First-principles data

elementary step *Si₃H₈ → *SiH₃SiHSiH₃ + *H over Sc/Si-terminated ScSi(010) (lattice parameters ordered c < a < b) by rev-vdW-DF2 (remark: not checked against measurements) → ΔE_rxn (species adsorbed separately) -0.12 eV